First-principles data

Calculations on rhombohedral Li₂TaNbO₆ (R3, no. 146) with PBE (remark: doubtful: it includes the strain energy of another functional's geometry) yield an energy of formation of -2.63 eV per atom. Calculations on HoY2Mn8Ge6 (Fmmm) with PBE yield an energy of formation of -0.28 eV per atom.